alpha-GeSe [#62], nitrogen substituting for selenium
functional: DD-RSH-CAM
N–Ge nearest-neighbour bond length for charge +1: 1.77 Å
N off-site displacement, q = +1: 0.53 Å
N–Ge nearest-neighbour bond length for charge 0: 1.86 Å
N off-site displacement, q = 0: 0.53 Å
N–Ge nearest-neighbour bond length for charge -1: 1.90 Å
N off-site displacement, q = -1: 0.51 Å